hexagonal NbN in #187, vacancy-mediated Fe diffusion, on Nb's site, paired with a vacancy of Nb / RPBE on r2SCAN geometries (remark: not checked against measurements; activation energies built on it missed their lab check) / migration barrier within the (001) plane: 2.29 eV / upper limit on the migration energy for diffusion in all three dimensions: 3.33 eV / highest transition-state energy among the impurity hops, referenced to the ground-state impurity–vacancy complex: 1.44 eV
hexagonal HfB2 in #191, Pt_i diffusion / optB86b-vdW on r2SCAN geometries (remark: not checked against measurements) / migration barrier within the (001) plane: 4.51 eV / upper limit on the migration energy for diffusion in all three dimensions: 4.76 eV / true interstitial energy above the ground-state configuration on a host lattice site: 4.14 eV / direct interstitial hopping barrier (no intermediate substitutional configuration): 0.36 eV
diffusion of the interstitial Cu along the Σ13 (320)[001] symmetric tilt grain boundary in rock-salt TiN / DFT (r2SCAN) (remark: not checked against measurements) / migration energy along [001]: 2.35 eV
tetragonal IrO2 in #136, Os_i diffusion / optB86b-vdW on r2SCAN geometries (remark: not checked against measurements; a structure wasn't relaxed in its final electronic state) / migration energy along [001]: 0.50 eV / migration energy for three-dimensional diffusion: 1.62 eV / transition-state solution energy of Os, highest saddle, vs. elemental bulk Os: 6.09 eV / true interstitial energy above the ground-state configuration on a host lattice site: 0.46 eV / direct interstitial hopping barrier (no intermediate substitutional configuration): 0.05 eV
zinc-blende GaP in F-43m, Au migration by the interstitial mechanism, path: the lowest for long-range travel, charge +1 / DFT (r2SCAN) (remark: not checked against measurements) / diffusion energy barrier: 0.51 eV
cubic RuSi in #221, vacancy-mediated Fe diffusion, on Si's site, paired with a vacancy of Si / DFT (r2SCAN) (remark: not checked against measurements; activation energies built on it missed their lab check) / migration energy for three-dimensional diffusion: 3.19 eV / highest transition-state energy among the impurity hops, referenced to the ground-state impurity–vacancy complex: 3.19 eV
diffusion of the pair of substitutional Cl and a vacancy on Ru sites in bulk RuAl / DFT (PBEsol) (remark: the same calculation in r2SCAN missed its lab check) / energy barrier for migration: 2.36 eV
hexagonal TaN in #189, vacancy-mediated Ti diffusion, on Ta's site, paired with a vacancy of Ta / RPBE on r2SCAN geometries (remark: not checked against measurements; activation energies built on it missed their lab check) / migration barrier within the (001) plane: 3.65 eV / upper limit on the migration energy for diffusion in all three dimensions: 3.67 eV / highest transition-state energy among the impurity hops, referenced to the ground-state impurity–vacancy complex: 2.60 eV